Calculated properties

We ran r2SCAN on Ru2MnLa2 (Immm) and found that its magnitude of the Mn quadrupole coupling constant is 75.4 MHz, its highest NQR transition frequency for Mn is 21.9 MHz, its principal component of the electric field gradient at the ruthenium site is -11.2 ×10²¹ V/m², its Ru-site field-gradient asymmetry parameter is 0.48, its magnitude of the Ru quadrupole coupling constant is 125 MHz and its highest NQR transition frequency for Ru is 36.0 MHz.
We ran r2SCAN+rVV10 on Ag2Rb2CsCl7 (I4/mmm) and found that its magnitude of the Rb quadrupole coupling constant is 3.74 MHz and its highest NQR transition frequency for Rb is 1.87 MHz.
We ran r2SCAN on Ga6Zn2Sr (P4/mmm) and found that its magnitude of the Zn quadrupole coupling constant is 11.3 MHz and its highest NQR transition frequency for Zn is 3.39 MHz.
When MnCaGe2 (P21/m) is calculated with r2SCAN, the magnitude of the Mn quadrupole coupling constant is 32.0 MHz and the highest NQR transition frequency for Mn is 8.79 MHz.
We ran r2SCAN on Ti2Zn2Al7 (C2/m) and found that its magnitude of the Zn quadrupole coupling constant is 16.6 MHz and its highest NQR transition frequency for Zn is 4.47 MHz.
When PbLiRbF6 (P-31c) is calculated with r2SCAN, the magnitude of the Li quadrupole coupling constant is 0.046 MHz, the highest NQR transition frequency for Li is 0.023 MHz, the principal component of the electric field gradient at the lead site is 5.33 ×10²¹ V/m², the Pb-site field-gradient asymmetry parameter is 0.00, the principal component of the electric field gradient at the fluorine site is 12.7 ×10²¹ V/m² and the F-site field-gradient asymmetry parameter is 0.12.
When Ca2YbB2O6 (C2/m) is calculated with r2SCAN, the magnitude of the B quadrupole coupling constant is 2.56 MHz and the highest NQR transition frequency for B is 1.29 MHz.
When BaCaMgAu2 (I-4m2) is calculated with r2SCAN, the magnitude of the Ca quadrupole coupling constant is 1.65 MHz, the highest NQR transition frequency for Ca is 0.353 MHz, the principal component of the electric field gradient at the magnesium site is -0.39 ×10²¹ V/m², the Mg-site field-gradient asymmetry parameter is 0.00, the magnitude of the Mg quadrupole coupling constant is 1.90 MHz and the highest NQR transition frequency for Mg is 0.570 MHz.